DFT results

When O vacancy with 2 added F atoms near the amorphous Al2O3/amorphous InGaZn4O7 interface (5.2 Å into the amorphous Al2O3 from interface 1) is calculated with HISS (remark: one site in one model; a nearby site is lower; a lower state of another sort isn't counted; includes a wider rearrangement of the stack; a lower structure may be missing; not checked against measurements), the binding energy (positive if bound) relative to 2 free F atoms (Fermi level at the VBM of amorphous InGaZn4O7) is 2.95 eV, the binding energy (positive if bound) relative to 2 free F atoms (Fermi level at mid-gap of amorphous InGaZn4O7) is 6.35 eV and the binding energy (positive if bound) relative to 2 free F atoms (Fermi level at the CBM of amorphous InGaZn4O7) is 9.74 eV.
We ran HSE06 on O vacancy with 2 added F atoms near the amorphous SiO2/amorphous InGaZnO4 interface (3.3 Å into the amorphous InGaZnO4 from interface 1) (remark: one site in one model; includes a wider rearrangement of the stack; not checked against measurements) and found that its binding energy (positive if bound) relative to 2 free F atoms (charge 0 before and after) is 8.96 eV.